When Sr2P2S6·10H2O (space group No. 2) is calculated with r2SCAN+rVV10, the stiffness matrix element C11 is 42.5 GPa, the stiffness matrix element C12 is 28.7 GPa, the stiffness matrix element C13 is 15.3 GPa, the stiffness matrix element C22 is 41.7 GPa, the stiffness matrix element C23 is 13.7 GPa and the stiffness matrix element C33 is 61.5 GPa.

We ran r2SCAN+U on MoP4O12 (space group P-1) and found that its stiffness matrix element C44 is 44.8 GPa, its stiffness matrix element C55 is 44.8 GPa, its stiffness matrix element C66 is 47.2 GPa, its stiffness matrix element C14 is -7.6 GPa, its stiffness matrix element C15 is 23.2 GPa and its stiffness matrix element C16 is -24.4 GPa.

We ran r2SCAN on Ni3In4 (space group No. 12) and found that its stiffness matrix element C44 is 48.0 GPa, its stiffness matrix element C55 is 46.0 GPa, its stiffness matrix element C66 is 30.5 GPa, its stiffness matrix element C15 is -20.8 GPa, its stiffness matrix element C25 is 11.1 GPa and its stiffness matrix element C35 is -10.2 GPa.

When SrSc2Ni3 (space group No. 123) is calculated with r2SCAN, the stiffness matrix element C11 is 124 GPa, the stiffness matrix element C12 is 53.2 GPa, the stiffness matrix element C13 is 49.4 GPa, the stiffness matrix element C33 is 140 GPa, the stiffness matrix element C44 is 27.7 GPa and the stiffness matrix element C66 is 39.6 GPa.